Computed values

Q: What does DFT (LDA) give for Ga replacing Zn (8-fold site) in YNiZn₄ (space group P6̄m2, hexagonal) (doped with 12.5% gallium)?
A: The density of states within about 0.4 eV of the Fermi energy is 0.492 states/eV per atom.

Q: What does r²SCAN+D3(BJ) give for ScHf₃N₂ (space group P3̄m1, trigonal)?
A: The density of states within about 0.4 eV of the Fermi energy is 0.649 states/eV per atom.

Q: What does DFT-HSE06 give for Ti₅Nb₂Au (space group I4/mmm, tetragonal)?
A: The density of states within about 0.4 eV of the Fermi energy is 0.997 states/eV per atom.

Task: estimate the MS-PBEl result for Zr3Rh2PdAl2In (space group Amm2).
Answer: density of states within about 0.4 eV of the Fermi energy 0.477 states/eV per atom and alloy formation enthalpy from the P6̄2m parent compounds Zr₃Rh₂PdAl₃ and Zr₃Rh₂PdIn₃ -4.272 meV atom⁻¹

Q: What does DFT (LDA) give for Ir5Cu2 (space group Immm)?
A: The density of states within about 0.4 eV of the Fermi energy is 0.958 states/eV per atom.

Q: What does HSE12s give for La₆Ge₂Te₃S (space group P1̄, triclinic)?
A: The density of states within about 0.4 eV of the Fermi energy is 0.314 states/eV per atom.

Task: estimate the DFT-HSE06 result for a neutral native Y interstitial in Y₂Pt₃CuGa₄ (space group P4̄m2, tetragonal) (30-atom supercell).
Answer: density of states within about 0.4 eV of the Fermi energy 0.379 states/eV per atom

Task: estimate the HISS result for Ru₁₀CuRh₅Pt₄ (space group Cm, monoclinic) (middle dopant pair).
Answer: density of states within about 0.4 eV of the Fermi energy 0.810 states/eV per atom

Task: estimate the OFR2 result for Sn replacing Hg in Ag₃Hg (space group Pm3̄m, cubic) (substitution level 1/8).
Answer: density of states within about 0.4 eV of the Fermi energy 0.274 states/eV per atom

Task: estimate the vdW-DF-C09 result for Ti₃Sn (space group Pm3̄m, cubic).
Answer: density of states within about 0.4 eV of the Fermi energy 1.500 states/eV per atom

Q: What does DFT-HSE06 give for Pb replacing Bi (site 2 of 3) in La₂RhBi₄ (space group P4̄m2, tetragonal) (substitution level 1/16)?
A: The density of states within about 0.4 eV of the Fermi energy is 0.537 states/eV per atom.

Q: What does DFT-r2SCAN give for Pb substituting for Sc (next to 5 Bi and 1 Sb) in Sc4SbBi3 (space group P2/c) (6.25% Pb)?
A: The density of states within about 0.4 eV of the Fermi energy is 0.184 states/eV per atom.

Q: What does DFT-HSE06 give for anti-CdI2-type dititanium monoxide?
A: The density of states within about 0.4 eV of the Fermi energy is 0.254 states/eV per atom.

Q: What does r²SCAN+rVV10 give for Y₅Ru₂Ga (space group Fmmm, orthorhombic)?
A: The density of states within about 0.4 eV of the Fermi energy is 0.715 states/eV per atom.

Q: What does DFT-r2SCAN give for a neutral Al vacancy in Ti3AlC (space group Cmcm) (30-atom cell)?
A: The density of states within about 0.4 eV of the Fermi energy is 0.692 states/eV per atom.

Task: estimate the DFT-HSE06 result for a neutral Si vacancy in Cu5Si (space group P-62m) (36-atom cell).
Answer: density of states within about 0.4 eV of the Fermi energy 0.233 states/eV per atom

Q: What does r²SCAN+SOC give for Pd₂CuAs (space group Fm3̄m, cubic)?
A: The density of states within about 0.4 eV of the Fermi energy is 0.395 states/eV per atom.

Q: What does rev-vdW-DF2 give for Hf₂ZrPt₃Al₃ (space group Amm2, orthorhombic) (remark: doubtful: the cells may differ in a second way, such as a distortion that only some of them made, so their differences needn't come from the stated change)?
A: The density of states within about 0.4 eV of the Fermi energy is 0.592 states/eV per atom.

Task: estimate the vdW-DF-C09 result for Ba₂Pt₃ZnSi₄ (space group C222, orthorhombic).
Answer: density of states within about 0.4 eV of the Fermi energy 0.474 states/eV per atom

Q: What does MS-B86bl give for CaCu₇O₁₂ (space group Im3̄, cubic)?
A: The density of states within about 0.4 eV of the Fermi energy is 0.403 states/eV per atom.

Q: What does BEEF-vdW give for In replacing Pd in Ta₂PdS₆ (space group C2/m, monoclinic) (substitution level 1/5)?
A: The density of states within about 0.4 eV of the Fermi energy is 0.122 states/eV per atom.

Q: What does HSE12s give for a neutral Rh interstitial in Sr3Rh2Cu (space group R-3c) (24-atom cell)?
A: The density of states within about 0.4 eV of the Fermi energy is 0.456 states/eV per atom.

Q: What does DFT-PBEsol give for HfZr₃V₄C₆N₂ (space group Pm, monoclinic) (remark: doubtful: the cells may differ in a second way, such as a distortion that only some of them made, so their differences needn't come from the stated change)?
A: The density of states within about 0.4 eV of the Fermi energy is 0.407 states/eV per atom and the alloy formation enthalpy from the R3̄m parent compounds Hf₂V₂C₃N and Zr₂V₂C₃N is -0.759 meV atom⁻¹.

Q: What does DFT-PBEsol give for a neutral Pt-on-Pd antisite defect in Y₃PtPd₂Sn₃ (space group P31m, trigonal) (27-atom supercell)?
A: The density of states within about 0.4 eV of the Fermi energy is 0.372 states/eV per atom.